| formula | symmetry | case | functional | result |
|---|---|---|---|---|
| sodium triniobate (NaNb3O8) | #8 | - | DFT (r2SCAN) | magnetic moment 0.00 μB/atom |
| Ca2MgCd | P4/mmm | - | DFT-PBEsol | resistivity of a square wire of width 8 nm at 300 K 20.1 μΩ-cm; phonon-limited resistivity–density product at 300 K 39.4 μΩ cm g/cm³ |
| SnCaSe2 | #166 | - | DD-r2SCANH with spin-orbit coupling | calculated band gap 1.64 eV |
| HgSrSiS4 | #40 | - | DFT (r2SCAN) | density ρ 4.33 g/cm^3; formation energy ΔEcp relative to the most competing phases -16 meV atom⁻¹; cohesion energy 3.83 eV atom⁻¹ |
| AgBa2LiAs2 | #187 | - | DFT-PBE | DOS effective mass md* for holes 0.505 m0; splitting between the top two valence bands at the VBM 0.00 eV |
| AlFeIr2 | #123 | - | DFT (r2SCAN) | current spin polarisation (positive for majority spin) 0.0 %; ħω_p (minimum over directions) 0.69 eV; free-carrier plasma frequency along the direction where it is highest 2.63 eV; resistivity–MFP product 34.4 10⁻¹⁶ Ω m²; ρλ along the best axis 24.6 10⁻¹⁶ Ω m²; resistivity scaling figure of merit ρ0 × λ (worst axis) 164.8 10⁻¹⁶ Ω m² |
| Ti2ScNaO6 | #7 | - | DFT (r2SCAN) | magnetic moment 0.00 μB/atom |
| sodium hexafluorostannate(IV) (Na2SnF6) | #136 | - | r2SCAN, of the electrons alone, at long wavelengths | optical birefringence 0.011; optical refractive index 1.383 |
| WCa2O5 | #14 | - | DFT (r2SCAN) | calculated direct band gap 3.72 eV |
| Sn2CoZr6 | #189 | - | DFT (r2SCAN) | intrinsic resistivity at 300 K 64.1 μΩ-cm |
| UPtO4 | #12 | temperature: 600 | a constant relaxation time in r2SCAN with spin-orbit coupling | undoped Seebeck coefficient at 600 K 497 uV/K |
| Au2Sc | #139 | - | DFT-PBEsol | resistivity of a square wire of width 8 nm at 300 K 22.9 μΩ-cm |
| K2BrClF2 | Cmcm | - | r2SCAN+rVV10 | highest zone-centre vibrational wavenumber excluding the longitudinal-optical (LO) shift 343 cm-1; Raman shift of the strongest line from 120 to 400 cm⁻¹ 343 cm-1; dS/dΩ of the strongest Raman line within 120–400 cm⁻¹ 699.5 10⁻⁹ per cm and steradian; differential Raman cross-section per unit volume summed over all non-LO lines between 120 and 400 cm⁻¹ 1031.6 10⁻⁹ per cm and steradian; fraction of the full spectrum's integrated Raman intensity due to the strongest line from 120 to 400 cm⁻¹ 51 % |
| MgCuLaSe3 | #63 | - | r2SCAN+rVV10 | magnetic moment 0.00 μB/atom |
| UCdCa2O6 | #14 | - | DFT (r2SCAN) | magnetic moment 0.00 μB/atom |
| Ag2La | #74 | - | DFT (r2SCAN) | ΔHf -0.30 eV atom⁻¹ |